crystal, space group, method, result
Zr3Rh2PdZn2Al, Amm2, r2SCAN meta-GGA, "electrons per atom (filled shells, Zr 4d) 3.1; band centre from the Fermi level (filled shells, Zr 4d) -2.34 eV; electrons per atom (filled shells, Rh 4d) 8.4; band centre from the Fermi level (filled shells, Rh 4d) -3.02 eV; electrons per atom (filled shells, Pd 4d) 9.4; band centre from the Fermi level (filled shells, Pd 4d) -3.78 eV"
Hf2GeC, P6_3/mmc, r2SCAN meta-GGA, "electrons per atom (filled shells, Hf 5d) 3.0; electrons per atom (filled shells, Ge 4s) 1.4; band centre from the Fermi level (filled shells, Ge 4s) -8.86 eV; electrons per atom (filled shells, Ge 4p) 2.8; band centre from the Fermi level (filled shells, Ge 4p) -3.05 eV; electrons per atom (filled shells, C 2p) 3.3"
Sr2Au5Al3, Ibam, r2SCAN meta-GGA, "electrons per atom (filled shells, Au 5d) 9.7; band centre from the Fermi level (filled shells, Au 5d) -5.07 eV; electrons per atom (filled shells, Al 3p) 2.6; band centre from the Fermi level (filled shells, Al 3p) -3.19 eV"
BaPdF4, I4/mcm, r2SCAN meta-GGA, "electrons per atom (filled shells, Ba 5p) 5.9; band centre from the valence band top (filled shells, Ba 5p) -10.81 eV; electrons per atom (filled shells, Pd 4d) 8.4; band centre from the valence band top (filled shells, Pd 4d) -1.18 eV; electrons per atom (filled shells, F 2p) 5.7; band centre from the valence band top (filled shells, F 2p) -4.03 eV"
Cs3KAu6S5, P31m, r²SCAN+rVV10, "electrons per atom (filled shells, S 3p) 4.8; band centre from the valence band top (filled shells, S 3p) -2.60 eV"
BiMnPa2O8, I-4, r2SCAN meta-GGA, "electrons per atom (filled shells, Pa 6d) 1.5; band centre from the valence band top (filled shells, Pa 6d) -4.51 eV; electrons per atom (filled shells, Pa 5f) 1.4; band centre from the valence band top (filled shells, Pa 5f) -3.00 eV; electrons per atom (filled shells, O 2p) 4.7; band centre from the valence band top (filled shells, O 2p) -3.33 eV"
La4Pd12In, Im-3m, r2SCAN meta-GGA, "electrons per atom (filled shells, La 5d) 2.0; band centre from the Fermi level (filled shells, La 5d) -3.20 eV; electrons per atom (filled shells, La 4f) 0.2; band centre from the Fermi level (filled shells, La 4f) -2.74 eV; electrons per atom (filled shells, Pd 4d) 9.3; band centre from the Fermi level (filled shells, Pd 4d) -3.17 eV"
BaAlBO4, Cm, r2SCAN meta-GGA, "electrons per atom (filled shells, O 2p) 5.2; band centre from the valence band top (filled shells, O 2p) -2.52 eV"
BaAg3, R-3m, r2SCAN meta-GGA, "electrons per atom (filled shells, Ba 5p) 6.0; band centre from the Fermi level (filled shells, Ba 5p) -14.19 eV; electrons per atom (filled shells, Ag 4d) 9.9; band centre from the Fermi level (filled shells, Ag 4d) -4.74 eV"
CsGeON, Pca21, r2SCAN meta-GGA, "electrons per atom (filled shells, O 2p) 5.2; band centre from the valence band top (filled shells, O 2p) -1.51 eV; electrons per atom (filled shells, N 2p) 4.4; band centre from the valence band top (filled shells, N 2p) -2.85 eV"
Zr4Ru3Rh, Pmmm, r2SCAN meta-GGA, "electrons per atom (filled shells, Zr 4d) 2.9; band centre from the Fermi level (filled shells, Zr 4d) -3.11 eV; electrons per atom (filled shells, Ru 4d) 7.4; band centre from the Fermi level (filled shells, Ru 4d) -2.93 eV; electrons per atom (filled shells, Rh 4d) 8.3; band centre from the Fermi level (filled shells, Rh 4d) -3.42 eV"
C12H11ClN4O4, P-1, r²SCAN+rVV10, "electrons per atom (filled shells, C 2p) 2.6; band centre from the valence band top (filled shells, C 2p) -5.08 eV; electrons per atom (filled shells, H 1s) 0.6; band centre from the valence band top (filled shells, H 1s) -6.01 eV; electrons per atom (filled shells, O 2p) 4.5; band centre from the valence band top (filled shells, O 2p) -3.80 eV"
SrSc4Ag5, P4/mmm, r2SCAN meta-GGA, "electrons per atom (filled shells, Sc 3d) 1.9; band centre from the Fermi level (filled shells, Sc 3d) -1.71 eV; electrons per atom (filled shells, Ag 4d) 9.8; band centre from the Fermi level (filled shells, Ag 4d) -5.27 eV"
CsRb2Tl3F6, C2/m, r2SCAN meta-GGA, "electrons per atom (filled shells, Tl 6p) 0.5; band centre from the valence band top (filled shells, Tl 6p) -2.61 eV; electrons per atom (filled shells, F 2p) 5.7; band centre from the valence band top (filled shells, F 2p) -2.02 eV"
TiTa2Se4S2, P3m1, r²SCAN+rVV10, "electrons per atom (filled shells, Ti 3d) 2.6; band centre from the Fermi level (filled shells, Ti 3d) -3.08 eV; electrons per atom (filled shells, Ta 5d) 3.9; electrons per atom (filled shells, Se 4p) 4.3; band centre from the Fermi level (filled shells, Se 4p) -3.12 eV; electrons per atom (filled shells, S 3p) 4.5"
La2Cu3Ag, Fmmm, r2SCAN meta-GGA, "electrons per atom (filled shells, La 5d) 2.3; band centre from the Fermi level (filled shells, La 5d) -2.16 eV; electrons per atom (filled shells, La 4f) 0.2; band centre from the Fermi level (filled shells, La 4f) -1.83 eV; electrons per atom (filled shells, Cu 3d) 9.7; band centre from the Fermi level (filled shells, Cu 3d) -3.05 eV"
Y2ScNi, Pnma, r2SCAN meta-GGA, "electrons per atom (filled shells, Y 4d) 2.2; band centre from the Fermi level (filled shells, Y 4d) -1.38 eV; electrons per atom (filled shells, Sc 3d) 1.7; band centre from the Fermi level (filled shells, Sc 3d) -1.25 eV; electrons per atom (filled shells, Ni 3d) 8.8; band centre from the Fermi level (filled shells, Ni 3d) -2.18 eV"
Cu3Ag4, I4/mmm, r2SCAN meta-GGA, "electrons per atom (filled shells, Cu 3d) 9.8; band centre from the Fermi level (filled shells, Cu 3d) -2.87 eV; electrons per atom (filled shells, Ag 4d) 9.9; band centre from the Fermi level (filled shells, Ag 4d) -4.85 eV"
Ru5Al6Ge, Immm, r2SCAN meta-GGA, "electrons per atom (filled shells, Ge 4p) 2.7; band centre from the Fermi level (filled shells, Ge 4p) -4.95 eV"
Li3Cu2FeO6, C2/m, r²SCAN+U, "electrons per atom (filled shells, Cu 3d) 9.0; band centre from the valence band top (filled shells, Cu 3d) -5.02 eV; electrons per atom (filled shells, Fe 3d) 5.7; band centre from the valence band top (filled shells, Fe 3d) -5.67 eV; electrons per atom (filled shells, O 2p) 5.2; band centre from the valence band top (filled shells, O 2p) -2.91 eV"
orthorhombic plumbous chloride, -, r²SCAN+rVV10, "electrons per atom (filled shells, Pb 6s) 2.0; band centre from the valence band top (filled shells, Pb 6s) -5.63 eV; electrons per atom (filled shells, Pb 6p) 1.2; electrons per atom (filled shells, Cl 3p) 5.5; band centre from the valence band top (filled shells, Cl 3p) -1.48 eV"
RbNp2Br11, Ibam, r²SCAN+U, "electrons per atom (filled shells, Rb 4p) 6.0; band centre from the valence band top (filled shells, Rb 4p) -9.81 eV; electrons per atom (filled shells, Np 6d) 2.4; electrons per atom (filled shells, Np 5f) 3.8; band centre from the valence band top (filled shells, Np 5f) -1.37 eV; electrons per atom (filled shells, Br 4p) 5.2"
GeP2S6, R3, r²SCAN+rVV10, "electrons per atom (filled shells, Ge 4s) 1.3; band centre from the valence band top (filled shells, Ge 4s) -9.20 eV; electrons per atom (filled shells, Ge 4p) 2.2; electrons per atom (filled shells, P 3p) 2.9; electrons per atom (filled shells, S 3p) 4.4; band centre from the valence band top (filled shells, S 3p) -2.52 eV"
SrLa2GeN4, Cmcm, r2SCAN meta-GGA, "electrons per atom (filled shells, Ge 4p) 1.3; band centre from the valence band top (filled shells, Ge 4p) -3.74 eV; electrons per atom (filled shells, N 2p) 4.1; band centre from the valence band top (filled shells, N 2p) -1.86 eV"
La3PtBi, Cmcm, r²SCAN+rVV10, "electrons per atom (filled shells, La 5d) 2.1; band centre from the Fermi level (filled shells, La 5d) -1.96 eV; electrons per atom (filled shells, La 4f) 0.2; band centre from the Fermi level (filled shells, La 4f) -1.88 eV; electrons per atom (filled shells, Pt 5d) 8.8; band centre from the Fermi level (filled shells, Pt 5d) -3.80 eV"
Cs2BaI2Cl2, I4/mmm, r²SCAN+rVV10, "electrons per atom (filled shells, Cs 5p) 6.0; band centre from the valence band top (filled shells, Cs 5p) -7.14 eV; electrons per atom (filled shells, Ba 5p) 6.0; band centre from the valence band top (filled shells, Ba 5p) -11.20 eV; electrons per atom (filled shells, I 5p) 5.7; band centre from the valence band top (filled shells, I 5p) -0.31 eV"
CoPtTeO6, P4_2nm, r²SCAN+U, "electrons per atom (filled shells, Co 3d) 7.1; band centre from the valence band top (filled shells, Co 3d) -2.50 eV; electrons per atom (filled shells, Pt 5d) 7.6; band centre from the valence band top (filled shells, Pt 5d) -3.89 eV; electrons per atom (filled shells, Te 5s) 0.8; band centre from the valence band top (filled shells, Te 5s) -10.79 eV"
Pd5Pt7, C2/m, r2SCAN meta-GGA, "electrons per atom (filled shells, Pd 4d) 9.2; band centre from the Fermi level (filled shells, Pd 4d) -2.76 eV; electrons per atom (filled shells, Pt 5d) 8.9; band centre from the Fermi level (filled shells, Pt 5d) -3.23 eV"
RbAcSiS4, P2_1/m, r²SCAN+rVV10, "electrons per atom (filled shells, S 3p) 4.7; band centre from the valence band top (filled shells, S 3p) -1.74 eV"
CoPt3, Pmm2, r2SCAN meta-GGA, "electrons per atom (filled shells, Co 3d) 7.6; band centre from the Fermi level (filled shells, Co 3d) -2.89 eV; electrons per atom (filled shells, Pt 5d) 9.0; band centre from the Fermi level (filled shells, Pt 5d) -3.59 eV"
MgPTe3, C2/m, r²SCAN+rVV10, "electrons per atom (filled shells, P 3p) 3.2; band centre from the valence band top (filled shells, P 3p) -5.75 eV; electrons per atom (filled shells, Te 5s) 1.9; band centre from the valence band top (filled shells, Te 5s) -10.57 eV; electrons per atom (filled shells, Te 5p) 4.5; band centre from the valence band top (filled shells, Te 5p) -2.14 eV"
Rb3Ca2PaO6, C2/m, r2SCAN meta-GGA, "electrons per atom (filled shells, O 2p) 5.1; band centre from the valence band top (filled shells, O 2p) -1.24 eV"